zinc-blende gallium phosphide in F-43m, molybdenum on the gallium site, +1 charge state with 2 unpaired e⁻ by r2SCAN meta-GGA => Mo off-centering distance d_off 0.00 Å
cubic carbon (C) in Fd-3m, substitutional molybdenum, +1 charge state with 1 unpaired e⁻ by r2SCAN meta-GGA (remark: rough, as its electronic state depends on the k-points) => Mo off-centering distance d_off 0.05 Å
m-hafnium oxide, molybdenum on the hafnium site, net charge +2 e by r2SCAN meta-GGA => Mo off-centering distance d_off 0.06 Å
α-gallium oxide, molybdenum on the gallium site, net charge +3 e by r2SCAN meta-GGA => Mo off-centering distance d_off 0.05 Å